First-principles data

1. SrMgPdAg (space group R3m): SevenNet-l3i5 (machine-learned potential) C44 12.16 GPa, Poisson's ratio (Hill) 0.296, polycrystalline longitudinal elastic wave velocity vl 3.243 km s⁻¹, transverse wave speed cT in a polycrystalline solid 1.745 km s⁻¹, Debye temperature from elastic wave velocities 197.6 K